Simulation summary

Compound  Case  Method  Remark  Initial-state Ga 1s binding-energy shift (relative to its element's mean in the defect-free film) [eV]  Initial-state Ga 1s binding-energy shift (relative to the same atom without the defect) [eV]
amorphous-phase InGaZnO4  Ga atom (bonded to 4 O; 3.95 Å from the defect) at an O vacancy (charge 0; the missing O was bonded to 2 In, 1 Ga and 1 Zn; nearest metals In at 1.8 Å, Zn at 1.9 Å, Ga at 2.2 Å, In at 2.7 Å and Zn at 3.2 Å)  r²SCAN  not checked against measurements; a learned potential made the glass; with the core hole its sign may differ  -0.17  -0.08